Computed values

When trigonal IrPd$_{3}$ [P$\bar{3}$m1, trigonal] is calculated with rVV10, the density of states within about 0.2 eV of the Fermi level is 1.632 states/eV per atom and the mean Fermi velocity is 2.524 10⁵ m/s. We ran r²SCAN on MnNi2Ge2 [Cmcm] (remark: doubtful) and found that its density of states within about 0.2 eV of the Fermi level is 1.323 states/eV per atom. When a trigonal PtCu$_{2}$(11$\bar{2}$0) slab [P$\bar{3}$m1, trigonal] (d$_{slab}$ = 5.4 Å) is calculated with GGA-PBE, the density of states within about 0.2 eV of the Fermi level is 0.416 states/eV per atom. When an orthorhombic Cu$_{3}$Al(1 0 0) slab [Pmmn, orthorhombic] (d$_{slab}$ = 6.4 Å) is calculated with LDA, the density of states within about 0.2 eV of the Fermi level is 0.439 states/eV per atom.